{"formula": "amorphous multicomponent oxide with In, Ga and Zn cations in a mole ratio of 2:1:1", "case": "Zn atom (bonded to 5 O; to 4 O without the defect; 3.45 Å from the defect) at interstitial H (charge -1; as a hydroxyl; nearest metals In at 2.7 Å, In at 2.8 Å, In at 2.9 Å, Ga at 2.9 Å and Ga at 2.9 Å)", "xc": "r²SCAN", "remark": "such values missed their lab check; a learned potential made the glass; metals trap two of the electrons, and in HSE06 such forms are almost never as stable as charge +1; includes a lasting rearrangement of the glass", "quadrupole coupling C_Q of ⁶⁷Zn [MHz]": -21.8, "field-gradient asymmetry η": 0.75}
{"formula": "amorphous multicomponent oxide with In, Ga and Zn cations in a mole ratio of 4:2:3", "case": "Zn atom (bonded to 4 O; 3.95 Å from the defect) at an O vacancy holding two H (charge 0; as two H on metals; the missing O was bonded to 2 In and 2 Ga; nearest metals Ga at 1.7 Å, Ga at 2.2 Å, In at 2.4 Å, In at 2.4 Å and Zn at 3.6 Å)", "xc": "r²SCAN", "remark": "such values missed their lab check; a learned potential made the glass", "quadrupole coupling C_Q of ⁶⁷Zn [MHz]": 25.8, "field-gradient asymmetry η": 0.69}
{"formula": "amorphous In-Zn oxide (In:Zn = 1:2)", "case": "Zn atom (bonded to 5 O; 2.75 Å from the defect) at interstitial H (charge -1; as H on metal; nearest metals Zn at 1.7 Å, Zn at 1.7 Å, Zn at 1.8 Å, Zn at 2.8 Å and In at 3.2 Å)", "xc": "LAK on r²SCAN geometries", "remark": "such values missed their lab check; a learned potential made the glass; it may ionize in a larger cell; usually not the lowest form at this charge", "quadrupole coupling C_Q of ⁶⁷Zn [MHz]": -15.1}
{"formula": "amorphous In-Ga-Zn oxide (In:Ga:Zn = 2:1:2)", "case": "Zn atom (bonded to 4 O; 3.96 Å from the defect) at an O vacancy holding two H (charge 0; as two H on metals; the missing O was bonded to 1 In, 1 Ga and 2 Zn; nearest metals Zn at 2.0 Å, Zn at 2.0 Å, Ga at 2.5 Å, In at 2.8 Å and Zn at 3.1 Å)", "xc": "HSE06 on r²SCAN geometries", "remark": "such values missed their lab check; a learned potential made the glass; includes a lasting rearrangement of the glass", "quadrupole coupling C_Q of ⁶⁷Zn [MHz]": -22.6}